{"compound": "monoclinic hafnium oxide", "system": "W_Hf defect, overall spin moment 0 μB when the defect charge is +2, 1 μB when it is +1", "method": "HISS", "remark": "the host also self-traps holes; such values missed their lab check", "emission width at 0 K (hole capture at charge +1) [eV]": 0.55}